Calculated properties

At the r2SCAN+rVV10 level, a free-standing (100) film of 6 cation layers cut from antipolar orthorhombic (Pbca) HfO2 (indexed on a 10.0 × 5.2 × 5.0 Å cell, at -3% biaxial strain, bare) (remark: this method missed its lab check; it may have no barrier to the lower form; only metastable) shows a percentage change from bulk in the separation of cation layers 1 and 2 (labelled from the surface whose vacuum level is higher) of 12.7 %, a percentage change from bulk in the separation of cation layers 2 and 3 (labelled from the surface whose vacuum level is higher) of 0.9 %, a percentage change from bulk in the separation of cation layers 3 and 4 (labelled from the surface whose vacuum level is higher) of 0.1 %, a percentage change from bulk in the separation of cation layers 4 and 5 (labelled from the surface whose vacuum level is higher) of 0.0 % and a percentage change from bulk in the separation of cation layers 5 and 6 (labelled from the surface whose vacuum level is higher) of 10.7 %. According to r2SCAN+rVV10, a slab model of the tetragonal Hf0.5Zr0.5O2 (100) surface (P42/nmc, free-standing, 12 cation layers) (clean slab, Hf and Zr on alternating planes, indexed to a 3.6 × 3.6 × 5.2 Å bulk cell) (remark: this method missed its lab check) has a Δd_1,2/d_bulk (cation layers counted from the surface, average of both surfaces) of -33.5 %, a Δd_2,3/d_bulk (cation layers counted from the surface, average of both surfaces) of 34.5 %, a Δd_3,4/d_bulk (cation layers counted from the surface, average of both surfaces) of -20.7 %, a Δd_4,5/d_bulk (cation layers counted from the surface, average of both surfaces) of 19.4 %, a Δd_5,6/d_bulk (cation layers counted from the surface, average of both surfaces) of -13.4 % and a Δd_6,7/d_bulk (cation layers counted from the surface, average of both surfaces) of 14.1 %. According to r2SCAN+rVV10, an unsupported 8-cation-layer ZrO2 (010) slab cleaved from the centrosymmetric orthorhombic Pbcn phase (Miller indices referred to a 5.0 × 5.6 × 5.2 Å cell, clean surface) (remark: this method missed its lab check; the Pbcn crystal isn't quite a minimum; it may have no barrier to the lower form; only metastable) has a Δd_1,2/d_bulk (cation layers counted from the surface, average of both surfaces) of 0.9 %, a Δd_2,3/d_bulk (cation layers counted from the surface, average of both surfaces) of 0.6 %, a Δd_3,4/d_bulk (cation layers counted from the surface, average of both surfaces) of 0.6 % and a Δd_4,5/d_bulk (cation layers counted from the surface, average of both surfaces) of 0.6 %.